DFT results

Task: estimate the hybrid DFT (HSE06) result for O on C's site next to a vacancy of C in 4H-SiC (P63mc) (in its lowest form at each charge) (remark: not checked against measurements).
Answer: relaxation volume (charge state +1, electron reservoir at the VBM) -2.4 Å3, relaxation volume in charge state +1 with the Fermi level at the conduction band minimum -2.1 Å3, rate of change of the formation energy with equibiaxial tensile strain in (001), charge +1, Fermi level at the top of the valence band 270 meV/%, strain derivative of the defect formation energy for uniaxial stress along [100] (tensile strain positive), charge state +1, EF at the VBM, minimum over defect orientations -16 meV/% and max ∂E_form/∂ε for [100] uniaxial stress, tension positive, maximum taken over orientations, charge state q = +1, εF = VBM 168 meV/%